Relaxed structures from a DFT study of atomic N adsorbed on bare Cu(110)

They can include metastable forms and reference structures, such as a clean host or a free molecule. Learned potentials proposed many of the starting structures, and made any amorphous part.

A slab (Cu72N), relaxed in rev-vdW-DF2 with the first 24 atoms held:
73
Lattice="10.204 0 0 0 10.8229 0 0 0 23.3059" pbc="T T F"
Cu 1.276 1.804 5.066
Cu 3.826 1.804 5.066
Cu 6.378 1.804 5.066
Cu 8.928 1.804 5.066
Cu 1.276 5.411 5.066
Cu 3.826 5.411 5.066
Cu 6.378 5.411 5.066
Cu 8.928 5.411 5.066
Cu 1.276 9.019 5.066
Cu 3.826 9.019 5.066
Cu 6.378 9.019 5.066
Cu 8.928 9.019 5.066
Cu 0 0 6.342
Cu 2.551 0 6.342
Cu 5.102 0 6.342
Cu 7.653 0 6.342
Cu 0 3.607 6.342
Cu 2.551 3.607 6.342
Cu 5.102 3.607 6.342
Cu 7.653 3.607 6.342
Cu 0 7.216 6.342
Cu 2.551 7.216 6.342
Cu 5.102 7.216 6.342
Cu 7.653 7.216 6.342
Cu 8.929 5.411 7.511
Cu 1.275 1.777 7.621
Cu 3.826 1.777 7.621
Cu 6.378 1.777 7.621
Cu 8.929 1.779 7.631
Cu 1.277 5.411 7.588
Cu 3.827 5.412 7.621
Cu 6.377 5.411 7.588
Cu 1.275 9.046 7.621
Cu 3.826 9.046 7.621
Cu 6.378 9.046 7.621
Cu 8.929 9.044 7.631
Cu 2.538 0 8.909
Cu 5.115 0 8.909
Cu 7.659 0 8.932
Cu 10.198 0.001 8.932
Cu 0.019 3.566 8.863
Cu 2.559 3.566 8.866
Cu 5.095 3.566 8.866
Cu 7.634 3.566 8.862
Cu 0.019 7.256 8.862
Cu 2.559 7.257 8.866
Cu 5.095 7.256 8.866
Cu 7.634 7.257 8.862
Cu 8.928 5.411 9.859
Cu 1.361 5.411 10.065
Cu 6.293 5.411 10.065
Cu 3.827 1.801 10.228
Cu 3.827 5.411 10.172
Cu 3.826 9.022 10.228
Cu 1.233 1.865 10.286
Cu 6.422 1.865 10.286
Cu 8.929 1.895 10.297
Cu 8.929 8.928 10.297
Cu 1.233 8.957 10.286
Cu 6.421 8.957 10.286
Cu 2.531 0 11.361
Cu 5.122 0 11.361
Cu 7.669 0 11.371
Cu 10.189 0 11.371
Cu 2.551 3.639 11.356
Cu 5.103 3.639 11.356
Cu 7.663 3.898 11.434
Cu 10.198 3.901 11.436
Cu 7.66 6.924 11.435
Cu 10.197 6.924 11.435
Cu 2.55 7.185 11.356
Cu 5.102 7.185 11.356
N 8.928 5.412 11.816

A slab (Cu72N), relaxed in vdW-DF2 with the first 24 atoms held:
73
Lattice="10.6168 0 0 0 11.2608 0 0 0 24.2489" pbc="T T F"
Cu 1.327 1.877 5.271
Cu 3.981 1.877 5.271
Cu 6.636 1.877 5.271
Cu 9.289 1.877 5.271
Cu 1.327 5.63 5.271
Cu 3.981 5.63 5.271
Cu 6.636 5.63 5.271
Cu 9.289 5.63 5.271
Cu 1.327 9.384 5.271
Cu 3.981 9.384 5.271
Cu 6.636 9.384 5.271
Cu 9.289 9.384 5.271
Cu 0 0 6.599
Cu 2.655 0 6.599
Cu 5.308 0 6.599
Cu 7.963 0 6.599
Cu 0 3.753 6.599
Cu 2.655 3.753 6.599
Cu 5.308 3.753 6.599
Cu 7.963 3.753 6.599
Cu 0 7.508 6.599
Cu 2.655 7.508 6.599
Cu 5.308 7.508 6.599
Cu 7.963 7.508 6.599
Cu 9.29 5.63 7.795
Cu 1.328 1.845 7.932
Cu 3.981 1.847 7.936
Cu 6.635 1.845 7.932
Cu 9.29 1.844 7.946
Cu 1.328 5.63 7.899
Cu 3.982 5.631 7.94
Cu 6.635 5.63 7.899
Cu 1.328 9.416 7.932
Cu 3.981 9.414 7.936
Cu 6.635 9.416 7.932
Cu 9.29 9.417 7.946
Cu 0.026 3.695 9.216
Cu 2.663 3.701 9.217
Cu 5.3 3.701 9.217
Cu 7.937 3.695 9.215
Cu 0.026 7.565 9.215
Cu 2.663 7.56 9.217
Cu 5.3 7.559 9.217
Cu 7.937 7.566 9.215
Cu -0.001 0.001 9.288
Cu 2.643 0 9.263
Cu 5.32 0 9.263
Cu 7.964 0 9.288
Cu 9.289 5.63 10.202
Cu 1.442 5.63 10.466
Cu 6.522 5.63 10.466
Cu 3.982 5.63 10.611
Cu 3.982 1.868 10.67
Cu 3.981 9.393 10.67
Cu 1.264 1.958 10.755
Cu 6.701 1.958 10.755
Cu 9.29 1.988 10.751
Cu 1.264 9.303 10.755
Cu 6.7 9.303 10.755
Cu 9.29 9.273 10.751
Cu 2.619 0 11.795
Cu 5.344 0 11.795
Cu 7.987 0 11.811
Cu 10.594 0 11.811
Cu 2.656 3.783 11.802
Cu 5.308 3.783 11.802
Cu 2.655 7.479 11.802
Cu 5.307 7.479 11.802
Cu 0.004 4.082 11.889
Cu 7.963 4.079 11.887
Cu 0.003 7.181 11.888
Cu 7.961 7.181 11.888
N 9.289 5.631 12.204

A slab (Cu72N), relaxed in RPBE with the first 24 atoms held:
73
Lattice="10.3882 0 0 0 11.0184 0 0 0 23.7268" pbc="T T F"
Cu 1.299 1.836 5.158
Cu 3.895 1.836 5.158
Cu 6.493 1.836 5.158
Cu 9.089 1.836 5.158
Cu 1.299 5.509 5.158
Cu 3.895 5.509 5.158
Cu 6.493 5.509 5.158
Cu 9.089 5.509 5.158
Cu 1.299 9.182 5.158
Cu 3.895 9.182 5.158
Cu 6.493 9.182 5.158
Cu 9.089 9.182 5.158
Cu 0 0 6.457
Cu 2.598 0 6.457
Cu 5.194 0 6.457
Cu 7.792 0 6.457
Cu 0 3.672 6.457
Cu 2.598 3.672 6.457
Cu 5.194 3.672 6.457
Cu 7.792 3.672 6.457
Cu 0 7.346 6.457
Cu 2.598 7.346 6.457
Cu 5.194 7.346 6.457
Cu 7.792 7.346 6.457
Cu 9.091 5.509 7.646
Cu 1.299 5.509 7.718
Cu 6.493 5.509 7.718
Cu 1.297 1.81 7.753
Cu 3.895 1.809 7.753
Cu 6.494 1.81 7.753
Cu 9.091 1.812 7.764
Cu 3.896 5.51 7.753
Cu 1.297 9.209 7.753
Cu 3.895 9.21 7.753
Cu 6.494 9.209 7.753
Cu 9.091 9.207 7.764
Cu 0.019 3.631 9.021
Cu 2.605 3.629 9.022
Cu 5.187 3.629 9.022
Cu 7.773 3.631 9.02
Cu 0.019 7.387 9.02
Cu 2.605 7.389 9.022
Cu 5.187 7.388 9.022
Cu 7.773 7.388 9.02
Cu 2.584 0 9.067
Cu 5.208 0 9.067
Cu 7.798 0 9.091
Cu 10.382 0.001 9.091
Cu 9.089 5.509 10.039
Cu 1.391 5.509 10.235
Cu 6.402 5.509 10.235
Cu 3.896 5.509 10.347
Cu 3.896 1.833 10.41
Cu 3.895 9.185 10.41
Cu 1.253 1.902 10.469
Cu 6.54 1.902 10.469
Cu 9.091 1.931 10.481
Cu 1.253 9.117 10.469
Cu 6.539 9.117 10.469
Cu 9.091 9.087 10.481
Cu 2.597 3.707 11.546
Cu 5.196 3.707 11.546
Cu 2.596 7.312 11.546
Cu 5.195 7.312 11.546
Cu 2.575 0 11.555
Cu 5.216 0 11.555
Cu 7.808 0 11.566
Cu 10.373 0 11.566
Cu 7.804 3.987 11.632
Cu 10.379 3.989 11.634
Cu 7.802 7.031 11.633
Cu 10.378 7.031 11.633
N 9.089 5.51 12.023
